Computed values

RPBE on rescaled r2SCAN geometries gives a Cl_{i} center in orthorhombic RhSi (Pnma) (alternative low-energy site, Cl kicks out a host Si atom and occupies its site, coordinated by 6 Rh and 1 Si, 0.48 Å from the nearest ideal Si position, with host Si displaced off-lattice) (remark: not checked against measurements) an energy above the r2SCAN ground-state configuration (Cl coordinated by 4 Rh and 3 Si, host Si displaced from its lattice position, ZPE not included) of 0.15 eV.

r2SCAN gives a P_{i} center in hexagonal TaN (P-62m) (alternative low-energy site, P kicks out a host N atom and occupies its site, coordinated by 5 Ta and 3 N, 0.19 Å from the nearest ideal N position, with host N displaced off-lattice) (remark: not checked against measurements; the small cell strains the interstitial, raising its energy) a ΔE vs. r2SCAN ground-state site (P coordinated by 5 N + 5 Ta, off-site host N), excl. ZPE of 0.14 eV.

RPBE on rescaled r2SCAN geometries gives a P_{i} center in orthorhombic TiSi2 (Fddd) (alternative low-energy site, P kicks out a host Si atom and occupies its site, coordinated by 5 Ti and 8 Si, 0.04 Å from the nearest ideal Si position, with host Si displaced off-lattice) (remark: not checked against measurements; the lowest interstitial has a host atom off its site, which may take a high barrier to reach) an energy above the r2SCAN ground-state configuration (P coordinated by 5 Ti and 9 Si, host Si displaced from its lattice position, ZPE not included) of 0.01 eV.

PBEsol on rescaled r2SCAN geometries predicts that a F_{i} center in orthorhombic IrSi (Pnma) (other low-energy F position, CN = 1 (Si), 1.07 Å to the nearest regular Si lattice site) (remark: not checked against measurements) has a ΔE vs. r2SCAN ground-state site (F coordinated by 1 Si + 1 Ir, off-site host Si), excl. ZPE of 0.24 eV.